## [Rh(NH$_{3}$)$_{3}$(H$_{2}$O)$_{3}$]³⁺ in aqueous solution, octahedral, singlet
B3LYP-D4/C-PCM with no outer waters results
Rh–N(ammine) bond distance: 2.033 Å
Rh–OH2 bond length: 2.104 Å